Computed values

Calculations on CSi4Sn (Cm) with TASK yield a density of states within about 0.4 eV of the Fermi energy of 0.110 states/eV per atom. Calculations on CoCu2 (Cmcm) with optB88-vdW yield a net magnetization of 0.47 μB/atom. Calculations on a two-dimensional (2D) nanosheet of HSe2V (bilayer, one layer rotated by 180°, Se directly above Se) with rVV10 yield a binding energy per unit area between the two layers of 0.338 J/m2. Calculations on Ru3Ta2Ti2W (P4/mmm) (4:4 superlattice) with HSE06 yield a B_0 of 247 GPa.